Simulation summary

r²SCAN+rVV10 predicts that CuTi2SbO6 [Cm] has a net spin moment of 0.0 μB per atom.
DFT-r2SCAN gives Cu3Mg2GaO8 [P4332, No. 212] a formation energy of -1.5 eV per atom.
DFT-r2SCAN predicts that Mn5GaSe8 [F-43m, No. 216] has a maximum magnetic moment on an individual atom of 4.11 μ_B, a magnetic polarization J of 0.45 T, an unsigned degree of spin polarisation at EF of 98 % and an energy of the lowest non-ferromagnetic order relative to the ferromagnetic state of -10 meV per magnetic atom.
r²SCAN+rVV10 gives ZrRuF8 [P4/mmm] a volumetric mass density of 4.63 g/cm3, an energy above the convex hull of competing phases of 212 meV/atom and a cohesive energy of the solid of 4.78 eV per atom.
r²SCAN+rVV10 predicts that Ir10B3Sb3 [P-1, No. 2] (NM calculation) has a volumetric mass density of 16.02 g/cm3, a cohesive energy of the solid of 6.55 eV per atom and a DOS(EF) of 0.472 per eV per atom.
r²SCAN+rVV10 predicts that Zn2GaSbN4 [Pna21, No. 33] has a calculated smallest valence-to-conduction band separation at the same k-point of 0.98 eV.
r²SCAN+rVV10 predicts that r-BS [R-3m, No. 166] has a formation energy of -0.5 eV per atom.
DFT-r2SCAN predicts that B2 VMn (NM calculation) has a formation energy of -0.1 eV per atom.
DFT-r2SCAN predicts that Co2GaB [Pmm2, No. 25] has a mean atomic volume of 10 A^3/atom.
r²SCAN+rVV10 gives PtGa2Te4 [P21/m] a mean atomic volume of 29 A^3/atom.
r²SCAN+rVV10 gives Co3Ag3Sb4 [P4/mmm, No. 123] a formation energy of 0.3 eV per atom.
DFT-r2SCAN gives MnV11N6H2 [Cm] a calculated band gap of 0.0 eV.